When a single Mo adatom on Ru(0001) with In in a quarter of its top layer is calculated with transition-state theory on r2SCAN+rVV10 with PBEsol's prefactor (remark: not checked against measurements; the slab's magnetism may be an artefact; the added element's arrangement is assumed), the per-path rate constant for hopping in the lowest-barrier direction at 25 °C is 5.1e-21 s⁻¹, the per-path rate constant for hopping in the lowest-barrier direction at 100 °C is 2e-14 s⁻¹, the per-path rate constant for hopping in the lowest-barrier direction at 250 °C is 6.9e-07 s⁻¹ and the per-path rate constant for hopping in the lowest-barrier direction at 400 °C is 0.010 s⁻¹. When a single Ru adatom on Cu(111) with Ge in a quarter of its top layer is calculated with transition-state theory on r2SCAN+rVV10 (remark: not checked against measurements; functionals disagree on its spin; the added element's arrangement is assumed), the per-path rate constant for hopping in the lowest-barrier direction at 25 °C is 3e+07 s⁻¹, the per-path rate constant for hopping in the lowest-barrier direction at 100 °C is 3e+08 s⁻¹, the per-path rate constant for hopping in the lowest-barrier direction at 250 °C is 4.1e+09 s⁻¹ and the per-path rate constant for hopping in the lowest-barrier direction at 400 °C is 1.8e+10 s⁻¹.